Simulation summary

HSE06 on r²SCAN geometries run on In-Ga-O in the amorphous phase (In:Ga at. ratio 1:5), O atom (bonded to 2 In and 1 Ga; 3.41 Å from the defect) at an O vacancy (charge +2; the missing O was bonded to 1 In and 2 Ga; nearest metals Ga at 2.1 Å, In at 2.3 Å, Ga at 3.1 Å, Ga at 3.5 Å and In at 3.6 Å) (remark: such values missed their lab check; a learned potential made the glass) finished: quadrupole coupling C_Q of ¹⁷O = 6.49 MHz
LAK on r²SCAN geometries run on amorphous In-Zn oxide (In:Zn = 2:1), O atom (bonded to 2 In and 2 Zn at 2.07 to 2.32 Å), defect-free, quenched sample 4 (remark: such values missed their lab check; a learned potential made the glass) finished: quadrupole coupling C_Q of ¹⁷O = -2.08 MHz
LAK on r²SCAN geometries run on In₂O₃ (amorphous), O atom (bonded to 3 In; to 4 In without the defect; 3.61 Å from the defect) at an O vacancy holding one H (charge +1; as H on metal; the missing O was bonded to 3 In; nearest metals In at 2.1 Å, In at 2.2 Å, In at 2.3 Å, In at 3.1 Å and In at 3.2 Å) (remark: such values missed their lab check; a learned potential made the glass) finished: quadrupole coupling C_Q of ¹⁷O = -2.98 MHz
r²SCAN with semicore states run on In-Zn-O in the amorphous phase (In:Zn at. ratio 1:2), O atom (bonded to 2 In and 2 Zn at 1.97 to 2.28 Å), defect-free, quenched sample 5 (remark: such values missed their lab check; a learned potential made the glass) finished: quadrupole coupling C_Q of ¹⁷O = -3.22 MHz